DFT results

Task: estimate the DFT-PBE result for Ni2CuSn (space group Fm-3m) (-1.2% uniaxial strain along [111]).
Answer: D(E) averaged from about 0.2 eV below to about 0.2 eV above E_F 0.559 states/eV per atom, Fermi velocity averaged over the Fermi surface 6.071 10⁵ m/s, energy difference ΔE with respect to the unstrained lattice 1.414 meV per atom and uniaxial stress (+ tensile, − compressive) -2.823 GPa